Simulation summary

| compound | space group | case | experiment | method | remark | result |
|---|---|---|---|---|---|---|
| tetragonal Ge3V5 | I4/mcm | (321) surface plane | - | DFT-r2SCAN | - | γ_surf 2.01 J m-2 |
| hexagonal Mo6SrTe6 | P-6 | - | - | r2SCAN+rVV10 | - | density 6.96 g/cm^3; energy relative to the most stable decomposition products -20 meV per atom; cohesive energy (E_coh) 4.61 eV/atom; total DOS at the Fermi energy 0.15 per eV per atom |
| monoclinic GeNa2Se3 | P21/c | neutral Se vacancy (V_Se) | - | r2SCAN+rVV10 | - | vacancy-induced change in total magnetic moment 0.00 μ_B |
| orthorhombic Ga2Sc7Te2 | Imm2 | (010) surface plane | - | the study of a molecule's splitting in DFT (r2SCAN, on a path from the gas that only a learned potential relaxed) | on the Sc side of (010) | activation barrier Ea for dissociative adsorption of H2(g) calculated with the r2SCAN functional 0 eV |
| scheelite-type AgO4Re | - | (112) surface plane | - | DFT-r2SCAN | - | r2SCAN molecular adsorption energy of H2 -0.15 eV |
| orthorhombic B4Nb2Ti | Immm | - | - | DFT-r2SCAN | - | mean atomic volume 10.2 Å3/atom |
| farringtonite Mg3O8P2 | - | (001) surface plane | - | DFT-r2SCAN | - | γ_surf 0.96 J m-2 |
| Bi2(SO4)3 | C2/c | - | Bi2(SO4)3 (phase not stated): density 5.08 g/cm³ | r2SCAN+rVV10 | - | density 4.96 g/cm^3; energy relative to the most stable decomposition products -34 meV per atom; cohesive energy (E_coh) 4.37 eV/atom |